compound & space group & functional & formation enthalpy [eV atom⁻¹] \\
\hline
SnGe & P-3m1 & PBE & 0.12 \\